First-principles data

r2SCAN predicts that the point defect Tl(i)^× in potassium scandium thallium iodide KScTl2I6 (R3) (30-atom supercell) has a calculated maximum gap around the Fermi energy of 2.552 eV and a calculated E_LUMO − E_HOMO of 0.000 eV.
HSE06 predicts that the point defect Fe(i)^× in yttrium iron germanide Y3Fe2Ge7 (P2/m) (24 atoms per supercell, pure elements as reference) (remark: doubtful: it includes the strain energy of another functional's geometry) has a formation enthalpy of -0.01 eV.
PET-OMAD-S (machine-learned potential) predicts that Sc3Cu3SiGe2 (P-62m) has an elastic stiffness constant C44 of 89.08 GPa, a Poisson's ratio from the Hill-averaged bulk and shear moduli of 0.236, a longitudinal wave speed c_L in a polycrystal of 5.797 km/s, a polycrystalline transverse sound velocity of 3.406 km/s and a Debye temperature from elastic constants of 451.3 K.
HSE06 predicts that a neutral Pt vacancy (site 2 of 3) in Mg3RhPt2 (P-3m1) (48-atom cell) has a N(E) within ~0.4 eV of E_F of 0.193 states/eV per atom.
HSE12s gives intermetallic Co2Cu5 (C2/m) a calculated VBM–CBM gap of 0.00 eV.
PBEsol gives the (010) facet of barium scandium gold selenide BaScAuSe3 (P2_1/m) (10.2 Å thick) an electron affinity χ of 3.96 eV.
MACE-MPA-0 (machine-learned potential) gives intermetallic TiVMoCo (P4mm) a lowest ω_opt(Γ) (< 0 if imaginary) of 120.6 cm-1.
r2SCAN predicts that a (010) film of Sc2Ni2Zn (about 8 Å thick (on the ordered crystal's own axes), with Pt for the outermost Ni) (remark: doubtful) has a WF of 4.16 eV.
r2SCAN gives the (010) facet of hafnium cobalt silicide Hf2CoSi2 (C2/m) (5.8 Å thick) a calculated VBM–CBM gap of 0.00 eV.
optPBE-vdW gives intermetallic YNi4Sn6(100) surface (I-42m) (10.1 Å thick) a N(E) within ~0.2 eV of E_F of 0.581 states/eV per atom.
SevenNet-0 (machine-learned potential) gives Na2MnH6 (Fm-3m) a formation energy of -0.08 eV per atom.
PBEsol predicts that the thallium indium iodide Tl3In2I5 (C2/m) has a calculated VBM–CBM gap of 1.29 eV.
TM predicts that the point defect V(P)^× in cesium potassium cadmium phosphide CsKCd2P2 (P-3m1) (24-atom supercell) (remark: doubtful) has a net spin magnetisation per cell of 0.498 μ_B and a max. atomic spin moment m_s of 0.030 μ_B.
OFR2 predicts that the point defect Hf(Ta) in indium tantalum oxide InTaO4 (C2/m) (substitution level 1/6) has a net spin magnetisation per cell of 1 μ_B and a max. atomic spin moment m_s of 0.627 μ_B.
MACE-MPA-0 (machine-learned potential) gives intermetallic CoPt4Ni4(100) surface (I4/mmm) (4.0 Å thick) a surface formation energy of 2.09 J m⁻².
HSE12s predicts that the (001) facet of scandium zirconium nitride Sc2ZrN3 (Immm) (4.8 Å thick) (remark: doubtful: it includes the strain energy of another functional's geometry) has a surface formation energy of 3.07 J m⁻².